| formula | space group | case | functional | remark | result |
|---|---|---|---|---|---|
| Hf3Sb2 | #166 | - | LDA | - | mean atomic volume 23 Å^3/atom |
| CaNi2PdZn2 | P-3m1 | - | PBEsol | - | elastic tensor component C33 88.76 GPa; elastic tensor component C44 31.38 GPa; Poisson's ratio (Voigt–Reuss–Hill average) 0.302; polycrystalline longitudinal sound velocity 4.478 km/s; speed of sound (shear waves, polycrystal) 2.383 km/s; elastic Debye temperature θD 317.4 K |
| GaPTe2 | #166 | - | PBEsol | - | formation energy 0.0 eV/atom |
| Ta2NiAl3 | #194 | - | PBEsol | - | mean atomic volume 14 Å^3/atom |
| MoNi3 | P63/mmc | - | HSE06 | - | softest optical mode frequency at q = 0 (negative if unstable) 129.5 cm⁻¹ |
| Ag2Ga2S3Te | #156 | - | HSE06+D3(BJ) | - | DOS within ~0.2 eV of EF 0.142 states/eV per atom |
| MnP-type PtSi | - | ε_biax = +3% in the (100) plane | HSE06 | without LO-TO splitting | highest optical phonon frequency at Γ 399 cm⁻¹ |
| PbMgO2 | #62 | at 8 GPa | r2SCAN | - | length of lattice vector a 5.748 Å; lattice parameter b 3.686 Å; length of lattice vector c 10.10 Å; crystal density 8.180 g/cm^3; avg. NN distance rNN 2.039 Å; avg. NN distance at the Mg site (5 neighbors) 2.015 Å |
| BaZnGaSn2 | I-4m2 | - | PBEsol | - | mean atomic volume 26 Å^3/atom |
| TiRuAl2 | #216 | +2.4% biaxial strain in (001), no Poisson relaxation | PBEsol | - | strain energy 16.75 meV/atom; ⟨σ∥⟩ (tension positive) 7.492 GPa |
| CsLiI2 | P4/nmm | -1.5% uniaxial strain along [001] | GAM | without LO-TO splitting | highest optical phonon frequency at Γ 325 cm⁻¹ |
| BaIBr | #216 | - | LDA | doubtful: it includes the strain energy of another functional's geometry | ΔH_mix relative to BaI2 (Fm-3m) and BaBr2 (Fm-3m) 30.57 meV/atom |
| Tl2LiYI6 | #225 | - | WC | - | computed band gap Eg 2.3 eV |
| CsRbYInO4 | #10 | - | SevenNet-0 (machine-learned potential) | - | softest optical mode frequency at q = 0 (negative if unstable) 53.25 cm⁻¹ |
| HgMg4STe4 | #160 | - | r2SCAN | - | softest optical mode frequency at q = 0 (negative if unstable) 20.02 cm⁻¹ |
| MgLa2 | P4/mmm | - | AM05 | - | mean atomic volume 32 Å^3/atom |
| CsKBr2 | #225 | - | r2SCAN | - | hole effective mass mh* harmonically averaged over directions 1.271 m₀ |
| Li6YLuAs4 | #12 | ε_biax = +3% in the (100) plane | vdW-DF-cx | doubtful: the gap is so narrow that the bands may be crossed or inverted | computed minimum direct band gap 0.112 eV |
| BaSrAlTaO6 | F-43m | - | TASK | - | electron effective mass m* 0.94 m₀ |
| MgB2GeO6 | #148 | +4.5% biaxial strain in (11-20), no Poisson relaxation | r2SCAN | - | strain energy 37.74 meV/atom; ⟨σ∥⟩ (tension positive) 13.68 GPa |
| AgGaP2Se6 | #5 | - | PET-OMat-S+D3(BJ) (machine-learned potential) | - | isotropic shear modulus μ (Hill approximation) 9.57 GPa; VRH Young's modulus 25.42 GPa; frequency of the highest optical mode at Γ in the computed cell 454.8 cm⁻¹; Poisson's ratio (Voigt–Reuss–Hill average) 0.328 |
| ZnHgS2 | Pmn21 | - | PBEsol+D3(BJ) | - | mean atomic volume 21 Å^3/atom |
| β-Ti3Au | - | - | LDA | - | formation energy -0.4 eV/atom |
| NbVO5 | #11 | - | CHGNet 0.3.0+D3(BJ) (machine-learned potential) | - | isotropic shear modulus μ (Hill approximation) 24.79 GPa; VRH Young's modulus 65.59 GPa; frequency of the highest optical mode at Γ in the computed cell 951.8 cm⁻¹; ΔH_mix relative to V2O5 (P21/m) and Nb2O5 (P21/m) 11.27 meV/atom; Poisson's ratio (Voigt–Reuss–Hill average) 0.323 |